Within DFT-HSE06, Ba₃Sr₃Lu₂Ir₂O₁₂ (space group R32) is found to have a calculated least direct gap of 3.55 eV and a calculated band gap with spin-orbit coupling of 3.39 eV.
LiBa₄B₃N₆ (space group Im3̄m) was studied in DFT-HSE06, where its calculated least direct gap equals 3.72 eV.